Formula  Case  Functional  Remark  Result
amorphous gallium-zinc oxide (5:1 Ga:Zn)  Ga atom (bonded to 5 O at 1.87 to 2.09 Å), quenched structure 1, no defects  LAK on r2SCAN geometries  such values missed their lab check; a learned potential made the glass  quadrupole coupling C_Q of ⁷¹Ga -24.5 MHz
H-terminated Si(111) (one H per top-layer Si atom)  Cl atom (in Cl3Hf; bonded to Hf; one of 3 alike) of the adsorbed product of the step Si-H* + HfCl4 → Si-HfCl3* + HCl, 0.87 nm⁻² coverage  PBEsol ΔSCF on r2SCAN+rVV10 geometries  its lab check passed, but had no case like this; the product may have lower forms  core-level Cl 2p3/2 binding energy (from the vacuum level of the adsorbate-free surface, calibrated to one measured line) 204.52 eV